Calculated properties

When Sc3AlN4 [Pm-3m] is calculated with MACE-MPA-0 (machine-learned potential), the elastic Debye temperature θD is 918.0 K.